Simulation summary

| Crystal | Symmetry | System | Method | Remark | Result |
|---|---|---|---|---|---|
| ordered Cd<sub>0.75</sub>Zn<sub>0.25</sub>S | Pmm2 | - | HSE | - | energy of formation -0.8 eV/atom |
| Hf<sub>3</sub>Zn | Pm-3m | - | WC | without LO-TO splitting | top optical phonon 160 cm-1 |
| In<sub>2</sub>MgS<sub>4</sub>Sn | I-42m | - | GGA-PBEsol | - | highest zone-centre vibration of the computed cell 365.6 cm⁻¹ |
| MgSn<sub>2</sub>Y | I4/mmm | - | MS-PBEl | - | density of states within about 0.2 eV of the Fermi level 0.436 states/eV per atom; mean Fermi velocity 6.674 10⁵ m/s |
| ordered W<sub>0.375</sub>Mo<sub>0.625</sub> | P4/mmm | - | HSE | without LO-TO splitting | top optical phonon 279 cm-1 |
| B<sub>2</sub>GeO<sub>6</sub>Zn | R-3 | - | MACE-MPA-0 (machine-learned potential) | - | energy of formation -2.1 eV/atom |
| AuPdSn | I4mm | lattice fixed to that of AgAuSn | r²SCAN | - | density of states within about 0.2 eV of the Fermi level 0.383 states/eV per atom; Drude plasma energy (mean over directions) 7.106 eV; Drude plasma energy (in the basal plane) 7.330 eV; Drude plasma energy (along c) 6.635 eV; resistivity times mean free path, ρλ (mean over directions) 9.930 10⁻¹⁶ Ω m²; resistivity times mean free path, ρλ (in the basal plane) 9.130 10⁻¹⁶ Ω m² |
| MgSn<sub>5</sub> | P-62m | +2.25% axial strain in the [0001] direction | optB88-vdW | doubtful | energy relative to the unstrained cell 2.219 meV/atom |
| AuPd2Zn | P4/mmm | - | GGA-PBEsol | - | bulk modulus 174 GPa |
| CdCu<sub>2</sub>GeS<sub>2</sub>Se<sub>2</sub> | C2 | - | optB88-vdW | doubtful: the gap is so narrow that the bands may be crossed or inverted | calculated band gap 0.1 eV |
| BaLa<sub>2</sub>O<sub>3</sub> | P-3m1 | - | HSE | - | density of states within about 0.2 eV of the Fermi level 0.260 states/eV per atom |
| AgCl<sub>6</sub>Na<sub>2</sub>Sc | R-3 | - | MACE-MPA-0 (machine-learned potential) | - | bulk modulus 27 GPa |
| V6C3N2 | C2/m | on the lattice of Ti6C3N2 | r2SCAN+SOC | - | density of states within about 0.4 eV of the Fermi level 0.693 states/eV per atom |
| C<sub>2</sub>Ta<sub>2</sub>TiW | Pm | - | r²SCAN | - | electron-phonon coupling constant λ 0.230; electrons' mean free path at 300 K 8.927 nm |
| Al<sub>2</sub>In<sub>2</sub>La | I4/mmm | - | r²SCAN | - | density of states within about 0.2 eV of the Fermi level 0.514 states/eV per atom; Drude plasma energy (mean over directions) 4.823 eV; Drude plasma energy (in the basal plane) 4.631 eV; Drude plasma energy (along c) 5.186 eV; resistivity times mean free path, ρλ (mean over directions) 14.69 10⁻¹⁶ Ω m²; resistivity times mean free path, ρλ (in the basal plane) 16.65 10⁻¹⁶ Ω m² |
| ordered GaSe<sub>0.75</sub>S<sub>1.25</sub> | P1 | ε<sub>biax</sub> = +1.2% in the (001) plane | r²SCAN | - | longest distance from Ga to its first shell of neighbours 2.479 Å; strain normal to the (001) plane -1.500 % |
| La<sub>3</sub>O<sub>12</sub>Ta<sub>2</sub>Y<sub>2</sub> | Cm | - | SevenNet-l3i5 (machine-learned potential) | - | volume 15 Å³/atom |
| N<sub>2</sub>TiW | I4<sub>1</sub>/amd | - | MS1 | - | calculated band gap 0.0 eV |
| AgAlS<sub>2</sub> | P3m1 | ε<sub>biax</sub> = +0.5% in the (10-10) plane | SCAN+rVV10 | - | energy relative to the unstrained cell 0.487 meV/atom; mean in-plane stress, positive in tension 0.693 GPa |
| AlMgRh<sub>2</sub> | Fm-3m | - | AM05 | - | density of states within about 0.2 eV of the Fermi level 0.287 states/eV per atom; mean Fermi velocity 8.135 10⁵ m/s |
| Au<sub>2</sub>GeY<sub>3</sub> | P4/mmm | - | GGA-PBEsol | - | energy of formation -0.8 eV/atom |
| BaMgAu2V2O8 | P-3 | - | PET-OMAD-S (machine-learned potential) | - | volume 14 Å³/atom |
| Ta5Re | P4/mmm | - | HSE | - | calculated band gap 0.0 eV |
| Cd<sub>2</sub>P<sub>2</sub>Sr | P-3m1 | - | GGA-PBEsol | doubtful | mean electronic relative permittivity 12.51; long-wavelength refractive index (mean over directions) 3.537 |
| CNNbZr | P4/mmm | - | LDA | - | energy of formation -1.4 eV/atom |
| SrCaAl | P4/nmm | on the lattice of SrCaZn | HSEsol | - | lowest optical phonon at the zone centre (negative if imaginary) 76.33 cm⁻¹ |
| ordered In<sub>0.5</sub>Ga<sub>0.5</sub>S<sub>0.25</sub>Te<sub>0.75</sub> | P3m1 | - | LDA | - | volume 29 Å³/atom |
| Ba<sub>2</sub>O<sub>6</sub>SbTl | I4/m | - | GGA-PBEsol | - | lowest optical phonon at the zone centre (negative if imaginary) 24.18 cm⁻¹ |
| TiAu2Al | Fm-3m | on the lattice of TiAu2In | LDA | - | mean Fermi velocity 3.995 10⁵ m/s |
| Ag<sub>2</sub>Co<sub>3</sub>Ru<sub>3</sub> | P3m1 | lattice fixed to that of Co<sub>3</sub>Ag<sub>2</sub>Cu<sub>3</sub> | PET-OMat-S (machine-learned potential) | without LO-TO splitting | top optical phonon 290 cm-1 |
| Be<sub>4</sub>Cd<sub>2</sub>OSTe<sub>4</sub> | C2 | - | r²SCAN | - | mean distance from the Be site to its first shell of neighbours 2.267 Å |
| ordered Mg<sub>0.25</sub>Cd<sub>0.75</sub>Se<sub>0.25</sub>Te<sub>0.75</sub> | P3m1 | +0.75% axial strain in the [11-20] direction | r²SCAN | - | energy relative to the unstrained cell 0.226 meV/atom; uniaxial stress, positive in tension 0.288 GPa |